{"formula": "La6Ru2RhAu", "sg": "R3", "xc": "r2SCAN meta-GGA", "elastic modulus c33 [GPa]": 54.6}
{"formula": "Ag3ZrF8", "sg": "Pm-3m", "xc": "r2SCAN meta-GGA", "remark": "elastically unstable", "elastic modulus c11 [GPa]": 133, "elastic modulus c12 [GPa]": 71.3, "elastic modulus c44 [GPa]": -4.0}
{"formula": "Mg2MnTi2S6", "sg": "C2/m", "xc": "r2SCAN meta-GGA", "elastic modulus c46 [GPa]": 4.9}
{"formula": "NiPd7", "sg": "Fm-3m", "xc": "r2SCAN meta-GGA", "elastic modulus c11 [GPa]": 233, "elastic modulus c12 [GPa]": 156, "elastic modulus c44 [GPa]": 85.5}
{"formula": "AlMo4V5", "sg": "P4/mmm", "xc": "r2SCAN meta-GGA", "elastic modulus c44 [GPa]": 65.4}
{"formula": "BiTiV", "sg": "I4/mmm", "xc": "r2SCAN+rVV10", "remark": "elastically unstable", "elastic modulus c11 [GPa]": 106, "elastic modulus c12 [GPa]": 45.3}
{"formula": "CaNiN (calcium nickel nitride)", "sg": "P4/mmm", "xc": "r2SCAN meta-GGA", "elastic modulus c11 [GPa]": 161, "elastic modulus c12 [GPa]": 56.0, "elastic modulus c13 [GPa]": 35.0, "elastic modulus c33 [GPa]": 500, "elastic modulus c44 [GPa]": 31.7, "elastic modulus c66 [GPa]": 70.2}
{"formula": "CuRu2Zn9", "sg": "P4/mmm", "xc": "r2SCAN meta-GGA", "elastic modulus c11 [GPa]": 172, "elastic modulus c12 [GPa]": 138}
{"formula": "Fe5Ni3", "sg": "Fmmm", "xc": "r2SCAN meta-GGA", "remark": "elastically unstable", "elastic modulus c55 [GPa]": -24.7}
{"formula": "NbNiRhRu", "sg": "Pmmm", "xc": "r2SCAN meta-GGA", "elastic modulus c44 [GPa]": 172, "elastic modulus c55 [GPa]": 168, "elastic modulus c66 [GPa]": 172}
{"formula": "Fe3(AsO4)2(O2)4", "sg": "P-1", "xc": "r2SCAN+U", "elastic modulus c11 [GPa]": 105, "elastic modulus c12 [GPa]": 25.1, "elastic modulus c13 [GPa]": 32.4, "elastic modulus c22 [GPa]": 55.2, "elastic modulus c23 [GPa]": 31.8, "elastic modulus c33 [GPa]": 79.5}
{"formula": "Ge2La2Sc", "sg": "P4/mbm", "xc": "r2SCAN meta-GGA", "elastic modulus c66 [GPa]": 34.5}
{"formula": "Al6CoZn2", "sg": "P-62m", "xc": "r2SCAN meta-GGA", "elastic modulus c44 [GPa]": 32.8}
{"formula": "O3VY", "sg": "P2_1/c", "xc": "r2SCAN+U", "elastic modulus c44 [GPa]": 97.4, "elastic modulus c55 [GPa]": 114, "elastic modulus c66 [GPa]": 83.7, "elastic modulus c15 [GPa]": 12.9, "elastic modulus c25 [GPa]": -6.4, "elastic modulus c35 [GPa]": 1.7}
{"formula": "Ba2Ge3In6", "sg": "P-62m", "xc": "r2SCAN meta-GGA", "elastic modulus c11 [GPa]": 45.4, "elastic modulus c12 [GPa]": 44.7, "elastic modulus c13 [GPa]": 30.8, "elastic modulus c33 [GPa]": 62.8, "elastic modulus c44 [GPa]": 1.4}
{"formula": "TiFe3", "sg": "P4/mmm", "xc": "r2SCAN meta-GGA", "elastic modulus c66 [GPa]": 78.8}
{"formula": "Au3Ge4PdSr2", "sg": "P-4m2", "xc": "r2SCAN meta-GGA", "elastic modulus c44 [GPa]": 15.0}
{"formula": "Ga2MnNi", "sg": "P4/mmm", "xc": "r2SCAN meta-GGA", "elastic modulus c66 [GPa]": 12.1}
{"formula": "Al7PtSr2", "sg": "P-4m2", "xc": "r2SCAN meta-GGA", "elastic modulus c44 [GPa]": 13.5}
{"formula": "MnRuTi2", "sg": "P4/mmm", "xc": "r2SCAN meta-GGA", "elastic modulus c11 [GPa]": 204, "elastic modulus c66 [GPa]": 89.0}
{"formula": "CuHfNTi2", "sg": "P4/mmm", "xc": "r2SCAN meta-GGA", "elastic modulus c13 [GPa]": 77.0, "elastic modulus c33 [GPa]": 367}
{"formula": "Ca2NbO4", "sg": "Pbam", "xc": "r2SCAN meta-GGA", "elastic modulus c11 [GPa]": 284, "elastic modulus c12 [GPa]": 111, "elastic modulus c13 [GPa]": 81.2, "elastic modulus c22 [GPa]": 204, "elastic modulus c23 [GPa]": 90.3, "elastic modulus c33 [GPa]": 244}
{"formula": "FeRhTi6", "sg": "I4/mmm", "xc": "r2SCAN meta-GGA", "elastic modulus c12 [GPa]": 102}
{"formula": "Ag5Al2Zn2", "sg": "P-1", "xc": "r2SCAN meta-GGA", "elastic modulus c24 [GPa]": -9.2, "elastic modulus c25 [GPa]": -3.5, "elastic modulus c35 [GPa]": -1.5}